compound  symmetry  theory  remark  result
orthorhombic Ru₂LaSi  Cmcm, #63  r2SCAN meta-GGA  -  first-neighbor distance r(Ru–Ru) 2.35 Å; closest Ru–Si contact distance 2.40 Å; closest La–Ru contact distance 3.10 Å
orthorhombic Ta₄FeTe₄  Pbam, #55  r2SCAN+rVV10  -  calculated E_gap 0.00 eV
orthorhombic Tb(HSeO₃)(SeO₃)·2H₂O  P2₁2₁2₁, #19  r2SCAN+rVV10  -  average atomic basin volume of terbium from Bader analysis 13.2 Å3; average atomic basin volume of hydrogen from Bader analysis 1.7 Å3; average atomic basin volume of selenium from Bader analysis 16.3 Å3; average atomic basin volume of oxygen from Bader analysis 15.7 Å3
tetragonal AgCs₂Br₇  I4/mmm, #139  r2SCAN+rVV10  -  in-plane (ab) hole effective mass 0.080 m_0; hole effective mass along the c axis 0.59 m_0
orthorhombic YLa₃Se₆  Pnnm, #58  r2SCAN+rVV10  -  average atomic basin volume of lanthanum from Bader analysis 21.7 Å3; average atomic basin volume of yttrium from Bader analysis 14.8 Å3; average atomic basin volume of selenium from Bader analysis 32.4 Å3
orthorhombic ZnV₂O₆ (zinc metavanadate)  Amm2, #38  r2SCAN meta-GGA  -  average atomic basin volume of zinc from Bader analysis 10.3 Å3; average atomic basin volume of vanadium from Bader analysis 7.1 Å3; average atomic basin volume of oxygen from Bader analysis 16.9 Å3
orthorhombic Sn₂BaF₁₁  Cmmm, #65  r2SCAN meta-GGA  -  hole effective mass along the c axis 2.7 m_0; hole effective mass along the b axis 6.8 m_0; mh* (∥ a) 31 m_0
rhombohedral Sn₄Sb₂P  R-3m, #166  r2SCAN+rVV10  -  bulk modulus K 51 GPa
Tl3Ba2NpS6  C2/m  r2SCAN+rVV10  -  volume per atom 29.6 A^3/atom
orthorhombic IrRu₄Y₂B₄  Fmmm, #69  r2SCAN meta-GGA  metallic, and in good metals electrons carry most of the heat  ratio of bulk modulus to shear modulus 2.31; longitudinal wave speed cL 5.97 km/s; transverse sound velocity 3.13 km/s; average sound velocity 3.50 km/s; Debye temperature (ΘD) 436 K; minimum phonon thermal conductivity 1.2 W m⁻¹ K⁻¹
monoclinic Fe₃MnCa₄O₁₀  P2₁/c, #14  r2SCAN+U  -  electron DOS effective mass 1.2 m_0; effective DOS Nc (T = 300 K) 3.3e+19 cm^-3; energy offset of the next same-spin conduction band 0.93 eV; hole effective mass 6.8 m_0; density-of-states mass md* for holes 5.8 m_0; valence-band effective DOS at 300 K 3.5e+20 cm^-3
Fr2Ga2As2Se  C2/m  r2SCAN+rVV10  -  calculated minimum direct band gap 0.91 eV; calculated band gap in the presence of spin-orbit coupling 0.63 eV; calculated minimum direct band gap with spin-orbit coupling 0.84 eV
Na-ordered P2-Co₂NaO₄  -  r2SCAN+U  -  rate of change of the band gap with pressure -6.0 meV/GPa; calculated volumetric deformation potential of the energy gap 0.53 eV; calculated volume deformation potential of the minimum direct band gap 0.53 eV; slope of ln(magnetic moment) vs. ln(volume) 1.11; inverse volume compressibility 87.5 GPa
Ag2AuIrCl8  P-1  r2SCAN+rVV10  -  formation energy -0.63 eV per atom
HgGaSbTe  R3m  r2SCAN+rVV10  -  absolute value of eQV_zz/h at the antimony nucleus 6.09 MHz; highest NQR transition frequency for Sb 1.83 MHz; tellurium electric field gradient (Vzz) 17.5 ×10²¹ V/m²; Te quadrupolar asymmetry parameter ηQ 0.00
orthorhombic NiYbGe  Pnma, #62  r2SCAN meta-GGA  -  Yb 5d contribution to N(EF) in states per eV per Yb atom 0.44; Yb 4f contribution to N(EF) in states per eV per Yb atom 1.43; Ni 3d contribution to N(EF) in states per eV per Ni atom 0.64; Ge 4s contribution to N(EF) in states per eV per Ge atom 0.029; Ge 4p contribution to N(EF) in states per eV per Ge atom 0.59